{"formula": "Ge dangling bond bonded to two Si atoms and one Ge atom near the interface between SiO2 and fully relaxed Si0.5Ge0.5(001)", "case": "0.5 Å into the Si0.5Ge0.5 from interface 2, total charge 0, reaction: Ge-H + HF → Ge-F + H2", "xc": "r2SCAN+rVV10", "remark": "one path at one site in one model; the products have a lower arrangement; not checked against measurements", "relative energy of the final state (zero = neutral passivated site alone + HF gas) [eV]": 0.24}
{"formula": "Ga dangling bond back-bonded to three N atoms near the interface of SiO2 on the polar faces of Al0.25Ga0.75N", "case": "0.6 Å into the Al0.25Ga0.75N from interface 1, the metal face, (0001), of Al0.25Ga0.75N against SiO2, total charge 0, reaction: among the atoms of Ga-H + HF, a step that breaks Ga-H and F-H and forms Al-F and H-H", "xc": "DFT-r2SCAN", "remark": "one path at one site in one model; an end point may not be fully relaxed; not checked against measurements", "relative energy of the final state (zero = neutral passivated site alone + HF gas) [eV]": -1.28}